Calculated properties

Within r²SCAN, Ta7Mo (I4/mmm) ((001)-plane biaxial strain: +0.5%) is found to have a lattice strain Δd/d0 of the (001) planes of -0.603 %. MnFe14Si (Cmmm) (+1.5% uniaxial strain along [100]) was studied in SOGGA, where its magnetization M equals 1.84 μ_B/atom. PbCdSe2 (P4/mmm) was studied in MS2, where its density of states within about 0.2 eV of the Fermi energy equals 0.149 states/eV per atom. Within PBEsol, Nb3WSi2C6 (P3m1) is found to have a cell volume per atom of 12.5 Å3/atom.